DFT results

formula & system & method & remark & ¹⁷O NMR quadrupolar coupling parameter C_Q [MHz] \\
\hline
amorphous InGaZnO4 of low density (5.24 g/cm³) & O atom (bonded to 1 In and 2 Ga at 1.86 to 2.17 Å), defect-free, quenched sample 3 & HSE06 on r²SCAN geometries & such values missed their lab check; a learned potential made the glass & 3.06 \\